DFT results

compound; case; method; remark; result
amorphous Al2O3 with 7.2 OH per nm²; "H2O adsorbed on a full inhibitor layer of butylphosphonic acid (bound by BuPO3H2 + OH* → PC4H10O3* + H2O; 5.4 per nm²), 1.11 nm² cell"; transition-state theory on optB88-vdW//r2SCAN+rVV10; "r2SCAN+rVV10 missed its lab check on layers' densities and losses; one patch of a glass that a learned potential made; the reference surface relaxed to a lower form; the slab has a lower form"; "Arrhenius activation energy of molecular desorption (250 °C) 0.34 eV; log10 of the rate constant of molecular desorption in s⁻¹ (150 °C) 11.8; log10 of the rate constant of molecular desorption in s⁻¹ (250 °C) 12.6; log10 of the rate constant of molecular desorption in s⁻¹ (350 °C) 13.1"
β-Si3N4(0001) with 6.0 OH and 6.0 NH per nm²; butanal adsorbed, 1.50 nm² cell; transition-state theory on r2SCAN+rVV10; "not checked against measurements; the slab has a lower form"; "Arrhenius activation energy of molecular desorption (250 °C) 0.66 eV; log10 of the prefactor of molecular desorption in s⁻¹ (250 °C) 16.7; log10 of the rate constant of molecular desorption in s⁻¹ (150 °C) 8.8; log10 of the rate constant of molecular desorption in s⁻¹ (250 °C) 10.3; log10 of the rate constant of molecular desorption in s⁻¹ (350 °C) 11.3; log10 of the rate constant of molecular desorption in s⁻¹ (450 °C) 12.1"